Calculated properties

According to DFT (r2SCAN), Ca3Ta3MoN8 [R-3m] has a magnitude of the Mo spin magnetic moment with spin-orbit coupling of 0.93 μB. According to DFT (r2SCAN), SrGa2P2 [P2/m] has an average Bader charge of Sr of 1.44 e, an average Bader charge of Ga of 0.60 e and an average Bader charge of P of -1.31 e. At the DFT (r2SCAN) level, SrY2Mg3 [P4/mmm] shows an absorption cross section per unit volume of a small sphere in water from 400 to 700 nm of 25 μm²/μm³ and an absorption cross section per unit volume of a small sphere in water from 700 to 1350 nm of 7.9 μm²/μm³. At the r²SCAN+U level, Ba2V3O9 [P21] shows a pressure derivative of the band gap of 15.3 meV/GPa, a theoretical change in band gap per unit volumetric strain of -0.75 eV, a theoretical aV (lowest direct gap) of -0.91 eV, a logarithmic volume derivative of the magnetic moment of -0.07 and a B of 48.9 GPa. According to r²SCAN+rVV10, K2CaCdBi2 [Ibam] has an electron effective mass of 0.14 m_0. According to DFT (r2SCAN), Zr2SnSb3 [P-4m2] has a worst-axis resistivity scaling figure of merit ρ0 × λ of 71.1 ×10⁻¹⁶ Ω m². According to DFT (r2SCAN), rubidium hexafluorogermanate [P6_3mc] has an electron effective mass of 0.62 m_0. At the r²SCAN+rVV10 level, C13H12Br2N4OZn [P-1] shows a nitrogen 2p occupation number per atom of 3.3, a band center ε_2p − E_VBM of occupied N states of -4.94 eV, a hydrogen 1s occupation number per atom of 0.6, a band center ε_1s − E_VBM of occupied H states of -6.13 eV, a bromine 4p occupation number per atom of 5.7 and a band center ε_4p − E_VBM of occupied Br states of -1.31 eV. At the DFT (r2SCAN) level, Sc3Al [Immm] shows a bare plasma frequency ωpl of 3.20 eV, an rms band velocity at the Fermi level of 3.18 ×10⁵ m/s, a ρ0 × λ of 16.1 ×10⁻¹⁶ Ω m², a ħω_p,min of 2.90 eV, an ωp,max of 3.35 eV and a ρλ along the most favorable axis of 14.7 ×10⁻¹⁶ Ω m². At the DFT (r2SCAN) level, VPd5Pt6 [Cmmm] shows a minimum palladium–platinum bond distance d_min of 2.67 Å, a minimum vanadium–platinum bond distance d_min of 2.68 Å and a shortest Pd–Pd distance of 2.74 Å. At the r²SCAN+U+rVV10 level, Na4NiI6F [Cm] shows an energy offset ΔE to the next same-spin valence band of 0.02 eV. At the r²SCAN+U shifted to the HSE06 gap level, KPaVO4 [Imma] shows a n (E ∥ a, λ = 589 nm) of 1.94, an index of refraction along b at a wavelength of 589 nm of 2.11 and a n (E ∥ c, λ = 589 nm) of 2.11.